Crystal & Functional & c13 [GPa] & c33 [GPa] & c44 [GPa] & Hill-averaged Poisson ratio & Polycrystalline longitudinal sound velocity [km s⁻¹] & Speed of sound (shear waves, polycrystal) [km s⁻¹] & expt. \\
\hline
LiNbO3-type magnesium titanate & PBEsol & 97.66 & 265.1 & 73.12 & 0.289 & 8.483 & 4.622 & MgTiO3 (ilmenite structure, R-3): longitudinal speed of sound 8.38 km/s (polycrystal), transverse speed of sound 4.49 km/s (polycrystal) \\